DFT results

crystal; case; theory; remark; result
gas-phase reaction Zr(NHMe)(NMe2)3 → ZrH(NMe2)3 + HN=CH2; -; ωB97M(2)//PBE0-D3(BJ); not checked against measurements; ΔH(298 K) of reaction 194.7 kJ/mol
the gas-phase silylation Co(CH2CHCH2)(CO)3 + SiH4 → Co(SiH3)(CO)3 + CH3CHCH2; -; PW6B95-D3(BJ)//ωB97X-D3(BJ); not checked against measurements; molar reaction enthalpy Δ_rH at T = 298 K 24.0 kJ/mol
gas-phase reaction CH3CH(CH3)CH(CH3)CH3 → CH3C(CH3)C(CH3)CH3 + H2; -; CCSD(T)//PBE0-D3(BJ); not checked against measurements; enthalpy change for the reaction at 298 K 114.6 kJ/mol
gas-phase reaction Ir(MeCp)(chd) → Ir(cyclo[CH2CHCHCHCHCH])(MeCp) + H; chd: 1,3-cyclohexadiene; r2SCAN+rVV10//PBE0-D3(BJ); not checked against measurements; enthalpy change for the reaction at 298 K 352.0 kJ/mol
the gas-phase protolysis In(CH3)3 + HCl → In(CH3)2Cl + CH4; -; PBE0-D3(BJ)//ωB97X-D3(BJ); -; molar reaction enthalpy Δ_rH at T = 298 K -164.9 kJ/mol
gas-phase reaction Al(CH3CH(CH2)CH3)2I → AlI + CH3CH(CH3)CH2CH2CH(CH3)CH3; -; RPBE//PBE0-D3(BJ); not checked against measurements; enthalpy change for the reaction at 298 K 67.0 kJ/mol
gas-phase reaction MoOF4 + Si(NH2)(OSiH3)3 → MoO(NHSi(OSiH3)3)F3 + HF; "second reactant: a molecular model of an amino group on oxide; surface modeled: silicon oxynitride"; PBE0-D3(BJ)//ωB97X-D3(BJ); "not checked against measurements; the new group bends back onto the metal, which a surface may not allow"; molar reaction enthalpy Δ_rH at T = 298 K 9.9 kJ/mol
the gas-phase reaction chd → cyclo[CH2CHCHCHCHCH] + H; chd: 1,3-cyclohexadiene; rev-vdW-DF2//PBE0-D3(BJ); -; enthalpy change for the reaction at 298 K 301.9 kJ/mol
gas-phase reaction TaHI4 → TaI3 + HI; -; PBE0-D3(BJ); not checked against measurements; "ΔH(298 K) of reaction 239.6 kJ/mol; ΔS of reaction at T = 298 K and p = 1 bar 173 J/(mol K)"
the gas-phase insertion Pt(CH3)2(cod) + SiF2 → Pt(SiF2CH3)(CH3)(cod); cod: 1,5-cyclooctadiene; ωB97M-V//ωB97X-D3(BJ); this method missed its lab check on transition metals' reaction enthalpies; "molar reaction enthalpy Δ_rH at T = 298 K -248.9 kJ/mol; Gibbs free energy of the products relative to the reactants at 100 °C and 1 bar -186.5 kJ/mol; Gibbs free energy of the products relative to the reactants at 200 °C and 1 bar -169.1 kJ/mol; Gibbs free energy of the products relative to the reactants at 300 °C and 1 bar -151.8 kJ/mol; Gibbs free energy of the products relative to the reactants at 400 °C and 1 bar -134.6 kJ/mol"
homogeneous gas reaction SiH4 + Br → SiH3 + HBr (abstraction by Br); -; r2SCAN-D4//ωB97X-D3(BJ); -; molar reaction enthalpy Δ_rH at T = 298 K 2.1 kJ/mol
the gas-phase reaction Hf(N(CH3)2)3Cp + Si(OH)(NH2)3 → Hf(OSi(NH2)3)(N(CH3)2)3 + CpH; "second reactant: a molecular model of a silanol on nitride; surface modeled: silicon nitride"; PBE0-D3(BJ)//ωB97X-D3(BJ); "not checked against measurements; the new group bends back onto the metal, which a surface may not allow"; molar reaction enthalpy Δ_rH at T = 298 K -11.9 kJ/mol
the gas-phase abstraction WCl5 + SiCl3 → WCl4 + SiCl4; -; r2SCAN-D4//ωB97X-D3(BJ); "the same calculation in ωB97M-V missed its lab check on transition metals' reaction enthalpies; strong spin-orbit coupling is left out"; molar reaction enthalpy Δ_rH at T = 298 K -172.4 kJ/mol
gas-phase reaction Cu(Me-amd) → Cu + Me-amd; Me-amd: N,N'-dimethylacetamidinate; ωB97M(2)//PBE0-D3(BJ); not checked against measurements; enthalpy change for the reaction at 298 K 272.9 kJ/mol
gas-phase reaction Ru(C2H5)Cp(CO)2 + C6H5OH → Ru(OC6H5)(C2H5)(CO)2 + CpH; "second reactant: a molecular model of a phenolic hydroxyl; surface modeled: an oxidised carbon mask, or a resist"; r2SCAN-D4//ωB97X-D3(BJ); "not checked against measurements; the new group bends back onto the metal, which a surface may not allow"; molar reaction enthalpy Δ_rH at T = 298 K 122.3 kJ/mol
reaction NbF5(g) + SiH2Cl2(g) → Nb(SiHCl2)F4(g) + HF(g); -; PW6B95-D3(BJ)//ωB97X-D3(BJ); not checked against measurements; molar reaction enthalpy Δ_rH at T = 298 K 151.5 kJ/mol
gas-phase reaction Mo(NtBu)2H(NMe2) → Mo(NtBu)2 + HNMe2; -; PBE0-D3(BJ); "not checked against measurements; a ground state's spin is unsure"; "ΔH(298 K) of reaction 267.2 kJ/mol; ΔS of reaction at T = 298 K and p = 1 bar 181 J/(mol K)"
gas-phase oxidative addition Ru(PhEt) + H2 → RuH2(PhEt); PhEt: ethylbenzene; ωB97M-V//ωB97X-D3(BJ) (ωB97X-V for some structures); this method missed its lab check on transition metals' reaction enthalpies; "molar reaction enthalpy Δ_rH at T = 298 K -133.9 kJ/mol; Gibbs free energy of the products relative to the reactants at 100 °C and 1 bar -87.3 kJ/mol; Gibbs free energy of the products relative to the reactants at 200 °C and 1 bar -74.3 kJ/mol; Gibbs free energy of the products relative to the reactants at 300 °C and 1 bar -61.1 kJ/mol; Gibbs free energy of the products relative to the reactants at 400 °C and 1 bar -47.8 kJ/mol"
gas-phase reaction Hf(CH3O)(MeCp)2(CH3) + HOSiH2OSiH2OH → Hf(OSiH2OSiH2OH)(CH3O)(MeCp)2 + CH4; "second reactant: a molecular model of a pair of neighbouring silanols; surface modeled: silica"; r2SCAN-D4//ωB97X-D3(BJ); not checked against measurements; molar reaction enthalpy Δ_rH at T = 298 K -218.6 kJ/mol
gas-phase reaction B(NEtMe)3 + NH3 → B(NH2)(NEtMe)2 + HNEtMe; -; ωB97M(2)//PBE0-D3(BJ); not checked against measurements; ΔH(298 K) of reaction 1.1 kJ/mol
gas-phase oxidative addition MoCp2 + H2 → MoH2Cp2; -; ωB97M-V//ωB97X-D3(BJ); this method missed its lab check on transition metals' reaction enthalpies; "molar reaction enthalpy Δ_rH at T = 298 K -106.0 kJ/mol; Gibbs free energy of the products relative to the reactants at 100 °C and 1 bar -51.1 kJ/mol; Gibbs free energy of the products relative to the reactants at 200 °C and 1 bar -36.7 kJ/mol; Gibbs free energy of the products relative to the reactants at 300 °C and 1 bar -22.2 kJ/mol; Gibbs free energy of the products relative to the reactants at 400 °C and 1 bar -7.8 kJ/mol"
gas-phase reaction Al(N(CH3)2)(C2H5)2 → Al(N(CH3)2) + CH3CH2CH2CH3; -; CCSD(T)//PBE0-D3(BJ); not checked against measurements; enthalpy change for the reaction at 298 K 94.2 kJ/mol
gas-phase reaction Mg(NEtMe)2 → MgH(NEtMe) + MeN=CHMe; -; ωB97M(2)//PBE0-D3(BJ); not checked against measurements; ΔH(298 K) of reaction 120.9 kJ/mol
the gas-phase reaction Rh2Cl2(CO)4 → Rh2Cl2(CO)3 + CO; -; CCSD(T)//PBE0-D3(BJ); not checked against measurements; enthalpy change for the reaction at 298 K 210.9 kJ/mol
gas-phase reaction ZrF4 + H2S → ZrF3(SH) + HF; -; ωB97M(2)//PBE0-D3(BJ); not checked against measurements; ΔH(298 K) of reaction 94.1 kJ/mol
gas-phase reaction Se(NMe2)2 + NH3 → Se(NH2)(NMe2) + HNMe2; -; CCSD(T)//PBE0-D3(BJ); not checked against measurements; ΔH(298 K) of reaction 19.1 kJ/mol
gas-phase reaction MoCpMe(CO)3 + NH3 → MoCp(NH2)(CO)3 + CH4; -; CCSD(T)//PBE0-D3(BJ); not checked against measurements; ΔH(298 K) of reaction -2.6 kJ/mol
the gas-phase oxidative addition Cu(hfac) + H2 → CuH2(hfac); hfac: hexafluoroacetylacetonate; PBE0-D3(BJ)//ωB97X-D3(BJ); "the same calculation in ωB97M-V missed its lab check on transition metals' reaction enthalpies; a species has a lower, rearranged form; a species is a high-lying triplet, not what would really form"; molar reaction enthalpy Δ_rH at T = 298 K 248.1 kJ/mol
gas-phase reaction Ag(NEt2) → Ag(NHEt) + C2H4; -; ωB97M-V//PBE0-D3(BJ); not checked against measurements; "ΔH(298 K) of reaction 83.2 kJ/mol; ΔG_r at 298 K and 1 bar 33 kJ/mol; ΔG_r at 500 K and 1 bar -2 kJ/mol; ΔG_r at 700 K and 1 bar -36 kJ/mol"
gas-phase reaction RhCl(cod) + H2 → RhH(cod) + HCl; cod: 1,5-cyclooctadiene; r2SCAN-D4//PBE0-D3(BJ); not checked against measurements; ΔH(298 K) of reaction 133.9 kJ/mol
gas-phase reaction Hf(MeCp)2(CH3)2 + cyclo[NHSiH2NHSiH2] → Hf(cyclo[NSiH2NHSiH2])(MeCp)2(CH3) + CH4; "second reactant: a molecular model of a silazane ring of two Si; surface modeled: silicon nitride"; PW6B95-D3(BJ)//ωB97X-D3(BJ); "not checked against measurements; a structure keeps a stray imaginary mode"; molar reaction enthalpy Δ_rH at T = 298 K -146.1 kJ/mol
the gas-phase silylation SiF4 + Si2H6 → SiH3SiF3 + SiH3F; -; r2SCAN-D4//ωB97X-D3(BJ); not checked against measurements; molar reaction enthalpy Δ_rH at T = 298 K 33.2 kJ/mol